First-principles data

- As6In7P (#160), at 2 GPa: DFT-r2SCAN volume 27.2 Å³/atom